Calculated properties

| crystal | symmetry | case | functional | remark | result |
|---|---|---|---|---|---|
| diamond cubic Si | Fd$\bar{3}$m | substitutional C neighboring the Cr interstitial, charge 0, spin 2, about Cs symmetry, nucleus: Cr with 1 C at 2.08 Å and 8 Si at 2.39 to 2.95 Å, part of the defect and with the most spin | DD-PBE0 on HSE06 geometries | not checked against measurements | C$_Q$(⁵³Cr) -11.2 MHz |
| peroxide defect formed by hole self-trapping (charge state +2) in amorphous In-Ga-Zn-O (In:Ga:Zn = 3:1:1) | - | on atoms within a few Å of an O site at the VBM, initially bonded to Ga (1.83 Å), Zn (2.03 Å) and In (2.10 Å) | HSE06 (relaxed in HSE06) | a learned potential made the glass; not checked against measurements, and a related check on crystals missed; one site in one model | U_eff -0.13 eV |
| the reaction chd* → cyclo[CH2CHCHCHCHCH]* + H* on Ru(0001) precovered with 9.8 O per nm² | - | 1.02 nm² cell, chd: 1,3-cyclohexadiene | optB88-vdW//rev-vdW-DF2 | the same calculation in rev-vdW-DF2 missed its lab check on clean surfaces' barriers | ΔE$_{TS}$ relative to the clean surface (gas-phase reference for both) 1.22 eV |
| 4H-SiC | P63mc | Se migration by the vacancy mechanism, path: the lowest for long-range travel within one plane, on Si's site, paired with a vacancy of Si, charge -2 | r²SCAN | a rival form or path lies close; not checked against measurements | activation volume for migration (positive when the barrier increases with pressure) 3.0 Å³; biaxial strain sensitivity of the activation energy for migration, (001) plane, tension positive -93 meV/%; lowest (signed) strain coefficient of the migration energy among orientations, under uniaxial tension along [100] -86 meV/%; max. dE_m/dε over orientations (uniaxial stress ∥ [100], tensile ε > 0) 61 meV/% |
| GaEt3 adsorbed on bare Mo(110) | - | coverage 0.89 per nm², reacted: split into GaC4H10 (on Mo) and C2H5 (on Mo), 1 Ga-C bond opened | r2SCAN+rVV10 | this method missed its lab check; other products may be lower | reactive adsorption energy from the gas (negative if exothermic) -3.26 eV |
| borophosphosilicate glass with three B and two P to 14 Si (modelled as Si28B6P4O75) | - | reaction B-O + NH3 → B-NH2 + H-O of one molecule with one B-O bond, at one 1.36 Å bond picked as typical, with the attacked B bonded to 3 O, and the leaving O to 1 B and 1 Si at an angle of 127° to the bond | r2SCAN+rVV10 | the glass is a bond-switching model | ZPE correction to the energy of the reactant complex (relative to the isolated molecule and pristine glass) 0.15 eV; ZPE correction to the TS energy (relative to the gas-phase molecule and the empty glass) -0.02 eV; reaction-energy zero-point correction ΔZPE (free gas and pristine glass as reference) 0.09 eV |
| the gas-phase dissociative ionization e⁻ + HfCl3(OSiH3) → HfCl2(OSiH3)⁺ + Cl + 2 e⁻ | - | - | CCSD(T)//ωB97X-D3(BJ) | not checked against measurements | reaction threshold energy from thermochemistry at 0 K 12.56 eV |
| bare AlN(10-10) | - | surface Al atom (bonded to 3 N, and to O of the adsorbate; 0.1 Å below the adsorbate-free surface's top heavy atom) beside intact adsorbed EtOH, coverage 1.08 per nm² | r2SCAN on r2SCAN+rVV10 geometries | at best metastable, as a reacted form is lower | ground-state QTAIM charge of Al 2.41 e; net Bader charge of the core-ionized aluminum atom, core-hole charge included 2.73 e |
| Cu3Pt | Pm-3m | complex stacking fault on (111), with a shift of 1/6[11-2] | r²SCAN | this method missed its lab check | fault energy per unit area 137 mJ/m² |
| ion-pair production in the gas phase (e + MoOF$_4$ → MoF$_4$⁺ + O⁻ + e) | - | - | B2GP-PLYP-D3(BJ)//ωB97X-D3(BJ) | not checked against measurements | reaction threshold energy from thermochemistry at 0 K 14.21 eV |
| near-interface oxygen vacancy at SiO$_2$/4H-SiC(11$\bar{2}$0) | - | at a depth of 4.7 Å in amorphous SiO$_2$ from interface 2, 2-fold coordinated by Si | HSE | one site in one model; not converged with the cell's size; this method missed its lab check | thermodynamic transition level ε(+2/0) relative to the 4H-SiC valence band maximum 0.93 eV; depth of the +2/0 charge transition level below the conduction band edge of 4H-SiC 2.21 eV; +2/0 trap level above the valence band edge of amorphous SiO$_2$ 3.14 eV; CTL (+2/0) depth below the a-SiO$_2$ CBM 4.34 eV |
| gaseous GaO | - | name: gallium monoxide | B2GP-PLYP-D3(BJ)//ωB97X-D3(BJ) | not checked against measurements | vertical IP 10.02 eV; adiabatic IP 9.83 eV; EA_v 2.76 eV; negative-ion vertical detachment energy 2.76 eV |
| reaction Ir(EtCp)(cod)* → Ir(EtCp)* + cod* on Ir(111) | - | cod: 1,5-cyclooctadiene | harmonic transition-state theory on optB88-vdW//rev-vdW-DF2 | the same calculation in rev-vdW-DF2 missed its lab check on barriers; DFT didn't follow the whole path | 200 °C forward rate constant, log10(k/s⁻¹) -3.1; 300 °C forward rate constant, log10(k/s⁻¹) -0.2; 400 °C forward rate constant, log10(k/s⁻¹) 1.8; log10(k$_{rev}$/s⁻¹) at 300 °C, per site at unit coverages -18.4; log10 of the fraction of gas-phase collisions with the surface that lead to reaction at 300 °C -5.9 |
| amorphous SiO$_2$ film surface with an areal OH density of 4.1/nm² | - | reaction [C4H6O2]H* + RuO4 → [C4H6O2]ORuO2(OH)* at a full inhibitor layer of butanoic acid (bound by nPrCOOH + OH* → C4H7O2* + H2O; 3.4 per nm²), lateral cell area: 1.45 nm² | optB88-vdW//r2SCAN+rVV10 | not checked against measurements; one patch of a glass that a learned potential made; the slab has a lower form | ΔE$_{TS}$ (vs. separated reactants) 0.50 eV; E$_a$ from the adsorbed state 1.10 eV; E(adsorbed products) − E(separated reactants) -1.25 eV |
| low-density amorphous InGaZnO$_4$ (4.75 g/cm³) | - | Zn atom (bonded to 4 O; 3.91 Å from the defect) at interstitial H (charge -1; as H on metal; nearest metals In at 1.8 Å, Ga at 2.7 Å, Zn at 2.8 Å, Ga at 3.1 Å and In at 3.3 Å) | HSE06 on r2SCAN geometries | such values missed their lab check; a learned potential made the glass; usually not the lowest form at this charge | nuclear quadrupole coupling constant C_Q of ⁶⁷Zn -29.9 MHz |
| β-Si$_3$N$_4$ | P6$_3$/m | Mn on the Si site, charge -2, spin 5/2, about Cs symmetry, nucleus: Si with 4 N at 1.64 to 1.75 Å, 2.94 Å from the atom with the most spin, mean of 3 alike | PBEsol on HSE06 geometries | - | net spin within the atom's Voronoi cell 0.023 electrons |
| non-crystalline In-Zn oxide of metal composition In:Zn = 1:2 | - | O atom (bonded to 2 In and 2 Zn; 2.75 Å from the defect) at an O vacancy holding one H (charge -1; as H on metal; the missing O was bonded to 4 In; nearest metals In at 1.9 Å, In at 2.2 Å, In at 2.3 Å, In at 2.7 Å and Zn at 2.9 Å) | LAK on r2SCAN geometries | such values missed their lab check; a learned potential made the glass; it may ionize in a larger cell; metals trap two of the electrons, and in HSE06 such forms are almost never as stable as charge +1 | ¹⁷O quadrupolar coupling constant C_Q 0.89 MHz |
| amorphous 2:2:1 indium-gallium-zinc oxide | - | In atom (with a share of the trapped electrons; neighbours O at 2.18, 2.23, 2.27, 2.29 and 2.42 Å; nearest metal Ga at 2.64 Å; 2.75 Å from the defect) at interstitial H (charge -1; as a hydroxyl; nearest metals Zn at 2.3 Å, Ga at 2.4 Å, Ga at 2.4 Å, In at 2.8 Å and In at 2.9 Å) | HSE06 ΔSCF on r2SCAN geometries | not checked against measurements; a learned potential made the glass; it may ionize in a larger cell; metals trap two of the electrons, and in HSE06 such forms are almost never as stable as charge +1; without the cell's charged background, about 0.2 eV higher per unit of positive charge | indium 3d core-level binding energy minus its mean value in the film without defects -0.49 eV |
| Gd-doped wurtzite Al$_{0.75}$Sc$_{0.25}$N with Gd on 4.17% of cation sites | - | fully relaxed, single Al$_{34}$Sc$_{12}$Gd$_2$N$_{48}$ SQS | HSE06 on r2SCAN+rVV10 geometries | this method missed its lab check; 4f levels left out | computed bandgap energy (counting any defect levels) 4.6 eV |
| bare TiN(100) | - | surface Ti atom (bonded to 5 N, and to F of the adsorbate; 0.1 Å above the adsorbate-free surface's top heavy atom; one of 2 alike) beside reacted XeF2 (split into Xe (on Ti) and 2 × F (on Ti)), coverage 0.86 per nm² | RPBE ΔSCF on r2SCAN+rVV10 geometries | its lab check passed, but had no case like this; other products may be lower | ΔBE(Ti 2p3/2) vs. the substrate peak 0.82 eV |
| bare (100) face of MgO | - | F atom (bonded to 5 Mg of the surface) of reacted CF2 (split into CO (with O from the slab, on Mg) and 2 × F (on Mg)), adsorption density 0.71 nm⁻² | r2SCAN ΔSCF on r2SCAN+rVV10 geometries | not checked against measurements; other products may be lower | F 1s binding energy shift relative to F bonded to C in gas-phase CF$_2$ -5.24 eV; ΔBE_initial(F 1s) vs. F bonded to C in CF$_2$(g) -3.33 eV; screening term in ΔE$_B$(F 1s) relative to C-bound F in CF$_2$(g) -1.91 eV |
| monoclinic (P21/c) Hf0.5Zr0.5O2 with Sn on 6.25% of the cation sites and uncompensated vacancies on 3.12% of the O sites | - | stress-free, one quasi-random Hf15Zr15Sn2O62 cell | r2SCAN+rVV10 | not checked against measurements | shortest pseudocubic lattice parameter 5.084 angstrom; length of the middle pseudocubic axis 5.201 angstrom; pseudocubic long-axis length 5.282 angstrom |
| an isolated pair of neutral S and Fe atoms | - | lowest electronic state found, spin-unrestricted | scalar-relativistic r2SCAN | - | excess of α over β electrons at an interatomic distance of 1.8 Å 4 |
| a free-standing (100) film of 2 cation layers cut from polar orthorhombic (Pca21) Hf0.5Zr0.5O2 | - | polar axis c, Hf and Zr in alternate planes, in-plane lattice relaxed, with areas as cut, bare, faces named by its polarization as cut | r2SCAN+rVV10 | not checked against measurements; the film left that phase as it relaxed, and what it became depends on the search | slab energy in excess of the bulk crystal divided by the total area of both surfaces 1.067 J/m^2; relative energy ΔE referenced to monoclinic P21/c bulk 888.0 meV per cation; vacuum level offset ΔE$_{vac}$ (positive polar face minus negative polar face) 0.00 eV |